Calculations on gold on the silicon site (Au_Si) in zincblende Si0.5Ge0.5 (an ordered alloy, charge 0, spin 1/2, about Cs symmetry, nucleus: Ge with 3 Si at 2.35 to 2.43 Å and 1 Au at 2.47 Å, 3.9 Å from the atom with the most spin) with PBEsol on HSE06 geometries (remark: not the lowest state that a search found; the ground state is unsure; sensitive to the k-mesh; rough, as it's sensitive to the k-mesh; the isotropic part lacks core polarization) yield an isotropic ⁷³Ge hyperfine constant of 4.38 MHz and an anisotropic ⁷³Ge hyperfine coupling constant b (A∥ = a + 2b) of 0.78 MHz.